rVV10 gives V5MnFe4 (space group No. 123) (remark: without LO-TO splitting) a highest phonon wavenumber at q = 0 (without LO–TO splitting) of 316 cm-1. MACE-MPA-0 (machine-learned potential) predicts that UNi5Al2 (space group No. 139) (remark: without LO-TO splitting) has a highest phonon wavenumber at q = 0 (without LO–TO splitting) of 354 cm-1. r²SCAN predicts that YPdMn (space group Pmma) (remark: not the ground state; doubtful; without LO-TO splitting) has a highest phonon wavenumber at q = 0 (without LO–TO splitting) of 405 cm-1. PET-MAD-S 1.6 (machine-learned potential) gives Sc6PSb5 (space group No. 12) (remark: without LO-TO splitting) a highest phonon wavenumber at q = 0 (without LO–TO splitting) of 263 cm-1. r2SCAN+D3(BJ) gives C24H15F6O8PTe8 (space group P-1) (remark: without LO-TO splitting) a highest phonon wavenumber at q = 0 (without LO–TO splitting) of 3640 cm-1. GGA-PBEsol gives Fe2NiSn (space group No. 123) (remark: without LO-TO splitting) a highest phonon wavenumber at q = 0 (without LO–TO splitting) of 270 cm-1. PET-MAD-S 1.6 (machine-learned potential) predicts that Sr4PBr5 (space group No. 12) (remark: without LO-TO splitting) has a highest phonon wavenumber at q = 0 (without LO–TO splitting) of 245 cm-1. GGA-PBEsol gives Cs2TeCl4I2 (space group I4/m) (remark: without LO-TO splitting) a highest phonon wavenumber at q = 0 (without LO–TO splitting) of 259 cm-1. SevenNet-0 (machine-learned potential) gives BaTiPb2O6 (space group No. 216) (remark: without LO-TO splitting) a highest phonon wavenumber at q = 0 (without LO–TO splitting) of 711 cm-1. PET-OMat-S (machine-learned potential) gives CaTiPt6 (space group No. 123) (remark: without LO-TO splitting) a highest phonon wavenumber at q = 0 (without LO–TO splitting) of 257 cm-1. GGA-PBEsol gives K3Tl3H4F2 (space group C2) (remark: without LO-TO splitting) a highest phonon wavenumber at q = 0 (without LO–TO splitting) of 833 cm-1. rev-vdW-DF2 gives KPb2F5 (space group No. 139) (remark: without LO-TO splitting) a highest phonon wavenumber at q = 0 (without LO–TO splitting) of 372 cm-1. PET-OMat-S (machine-learned potential) predicts that SrAuNi4 (space group P-6m2) (remark: without LO-TO splitting) has a highest phonon wavenumber at q = 0 (without LO–TO splitting) of 257 cm-1. SevenNet-l3i5 (machine-learned potential) predicts that Ti2Ru7 (space group No. 69) (remark: without LO-TO splitting) has a highest phonon wavenumber at q = 0 (without LO–TO splitting) of 284 cm-1. MACE-MPA-0 (machine-learned potential) gives Mn5Ge (space group R32) (remark: not the ground state; without LO-TO splitting) a highest phonon wavenumber at q = 0 (without LO–TO splitting) of 234 cm-1. GGA-PBEsol gives LiBa2O6Br (space group No. 225) (remark: without LO-TO splitting) a highest phonon wavenumber at q = 0 (without LO–TO splitting) of 612 cm-1.